First-principles data

Compound; Symmetry; Case; Method; Nearest Ar–Ti separation [Å]; Nearest Ar–C separation [Å]; d(Ar–V_C) with the vacancy at the nearest ideal C site [Å]
TiC; Fm-3m; Ar bound to the C vacancy, Ar adjacent to 6 Ti and 12 C; DFT (r2SCAN); 2.42; 3.05; 0.00